Computed values

r²SCAN gives the (331) surface of La2Pt2O7 (space group Fd-3m) (remark: may be polar) a surface energy of 1.33 J/m2.

r²SCAN gives the (111) surface of NaLaScSbO6 (space group P21) a surface energy of 1.26 J/m2.

PBEsol predicts that the (221) surface of MgNi2Sb (space group Fm-3m) (no spin) (remark: perhaps lowered by a distortion) has a surface energy of 1.02 J/m2.

r²SCAN gives the (105) surface of LaAlGe (space group I41md) a surface energy of 1.03 J/m2.

r²SCAN predicts that the (001) facet of ScZrN2 (space group P4/mmm, tetragonal) has a surface energy of 1.56 J/m2.

LDA gives the (001) surface of NdFeGe2 (space group P21/m) (no spin) a surface energy of 1.31 J/m2.

r²SCAN gives the (001) facet of Ca2B6O11 (dicalcium hexaborate) (space group P21/c, monoclinic) a surface energy of 0.86 J/m2.

r²SCAN gives the (20-21) surface of Sc2SnP (space group P63/mmc) a surface energy of 1.03 J/m2.